First-principles data

## ordered Hf0.25Zr0.75O2 (#38), Sc incorporated on the Zr sublattice (site 1 of 2), site fraction 1/6
LDA results
remark: doubtful: it includes the strain energy of another functional's geometry
substitution energy E_sub: 2.64 eV

## PbF2 (#71), Ga incorporated on the Pb sublattice, 1-in-8 doping, with +1.6% equibiaxial strain parallel to (110)
MACE-MPA-0 (machine-learned potential) results
substitution energy E_sub: 1.25 eV